Computed values

Ca2ScAg2 [P4/mbm]; r²SCAN; Ag–Ag nearest-neighbor distance 2.83 Å; Sc–Ag nearest-neighbor distance 3.00 Å; Ca–Ag nearest-neighbor distance 3.10 Å
La2Rh6SnB [R-3m]; r²SCAN; mean net atomic charge of La from Bader analysis 1.55 e; mean net atomic charge of Rh from Bader analysis -0.57 e; mean net atomic charge of Sn from Bader analysis 0.20 e; mean net atomic charge of B from Bader analysis 0.10 e
Tl3AgZr2Se6 [C2/m]; r2SCAN+rVV10; atomic volume 26.0 Å^3/atom
IrTeSe2 [P1]; r²SCAN; imaginary part of the interband dielectric function at 3 eV 14; imaginary part of the interband dielectric function at 5 eV 7.0
NaCl-type PaC; r²SCAN (remark: metallic, and in good metals electrons carry most of the heat); bulk modulus divided by modulus of rigidity 2.12; longitudinal acoustic velocity 4.89 km/s; transverse sound velocity 2.63 km/s; Debye sound velocity vD 2.94 km/s; Debye temperature 344 K; minimum lattice thermal conductivity 0.87 W/m·K
ZrRhCuAl [F-43m]; r²SCAN; formation energy from the elements -0.66 eV/atom
MgMoRh2 [P4/mmm]; r²SCAN; Re εr at 633 nm wavelength -1.9; imaginary part of the dielectric function at 633 nm 29
KY2AgS4 [Cmcm]; r²SCAN; mean net atomic charge of K from Bader analysis 0.83 e; mean net atomic charge of Ag from Bader analysis 0.26 e; mean net atomic charge of Y from Bader analysis 2.04 e; mean net atomic charge of S from Bader analysis -1.29 e
Rb2BrClF8 [Immm]; r2SCAN shifted to the HSE06 gap; refractive index n along [100] at λ = 589 nm 1.40; refractive index along the b axis at 589 nm 1.79; refractive index along the c axis at 589 nm 1.81
C16H12N8S2 [P-1]; r2SCAN+rVV10; effective mass of electrons 12.00 m_0
Na6PbO5 [I4mm]; r²SCAN; hole eff. mass (ab plane) 3.0 m_0; hole eff. mass (c direction) 12 m_0
NiSb2F8·6H2O [P2_1/c]; r2SCAN+U+rVV10; effective mass of electrons 24.00 m_0